monoclinic FeCo<sub>4</sub>Ge [C2/m], (1 0 0) surface plane, 14.9-Å-thick slab by HISS (remark: doubtful: the cells may be in different spin or electronic states, so their differences needn't come from the stated change) -> magnetic moment 1.68 Bohr magnetons per atom
hexagonal CmCl<sub>3</sub> [P6<sub>3</sub>/m], (10-10) surface plane, 12.7-Å-thick slab by BEEF-vdW -> magnetic moment 1.75 Bohr magnetons per atom
tetragonal Al<sub>2</sub>Rh<sub>2</sub>Ni<sub>3</sub>Ag [P-4m2] by GGA-PBEsol -> magnetic moment 0.10 Bohr magnetons per atom
monoclinic SrFeO<sub>2</sub>Cl [C2/m], (1 1 0) surface plane, 10.8-Å-thick slab by GGA-PBEsol (remark: not the ground state) -> magnetic moment 0.86 Bohr magnetons per atom
MnNiSn [F-43m] by PBEsol+SOC -> magnetic moment 1.12 Bohr magnetons per atom
tetragonal Ti<sub>2</sub>Ag<sub>3</sub> [I4/mmm] by r2SCAN meta-GGA -> magnetic moment 0.43 Bohr magnetons per atom
Ni4Au [C2/m] by DFT-LDA -> magnetic moment 0.45 Bohr magnetons per atom
tetragonal Co<sub>3</sub>PdNi<sub>3</sub> [I4mm], (1 0 0) surface plane, 6.3-Å-thick slab by WC -> magnetic moment 1.13 Bohr magnetons per atom
MoGeO4 [I41md], (110) surface, 4.5 Å film by r2SCAN meta-GGA -> magnetic moment 0.00 Bohr magnetons per atom
Ti<sub>4</sub>AgZn, (110) slab, ~8 Å thick, outermost Ag replaced by Au by GGA-PBEsol -> magnetic moment 0.34 Bohr magnetons per atom
orthorhombic TaCo<sub>5</sub> [Cmmm] by r2SCAN+rVV10 -> magnetic moment 1.07 Bohr magnetons per atom
trigonal CrTiHfN<sub>3</sub> [P3m1], (11-20) surface plane, 7.7-Å-thick slab by HSE06 hybrid DFT (remark: not the ground state; doubtful: the cells may be in different spin or electronic states, so their differences needn't come from the stated change) -> magnetic moment 0.56 Bohr magnetons per atom